Calculated properties

With r²SCAN on HSE06 geometries, we obtain for Cu on Si's site in diamond cubic Si (Fd-3m) (charge -2, spin 1/2, about Cs symmetry, nucleus: Si with 4 Si at 2.36 to 2.37 Å, 2.37 Å from the atom with the most spin, mean of 2 alike) (remark: the isotropic part lacks core polarization) a ²⁹Si isotropic hyperfine coupling constant of -13.4 MHz and a ²⁹Si dipolar hyperfine coupling T (A∥ = a_iso + 2T) of -2.27 MHz.
With PBEsol on HSE06 geometries, we obtain for B_Si-H_i in β-silicon nitride (charge -1, spin 1/2, about C1 symmetry, nucleus: Si with 4 N at 1.73 to 1.74 Å, 2.79 Å from the atom with the most spin) (remark: this charge is never the stable one; the isotropic part lacks core polarization) a ²⁹Si isotropic hyperfine coupling constant of -1.93 MHz and a ²⁹Si dipolar hyperfine coupling T (A∥ = a_iso + 2T) of -0.49 MHz.
Calculations on As_Si-O_i in quartz (silicon dioxide) (No. 154) (charge 0, spin 1/2, about C1 symmetry, nucleus: Si with 4 O at 1.61 to 1.62 Å, 2.98 Å from the atom with the most spin) with r²SCAN on HSE06 geometries (remark: the isotropic part lacks core polarization) yield a ²⁹Si isotropic hyperfine coupling constant of 7.02 MHz and a ²⁹Si dipolar hyperfine coupling T (A∥ = a_iso + 2T) of -0.55 MHz.
Calculations on As_Si-V_C in 4H-silicon carbide (No. 186) (4H polytype, charge 0, spin 1/2, on the hexagonal site of Si and the quasi-cubic site of C, about Cs symmetry, nucleus: Si with 3 C at 1.88 Å, with the most spin) with DD-PBE0 on HSE06 geometries (remark: the isotropic part lacks core polarization) yield a ²⁹Si isotropic hyperfine coupling constant of -400 MHz and a ²⁹Si dipolar hyperfine coupling T (A∥ = a_iso + 2T) of -48.8 MHz.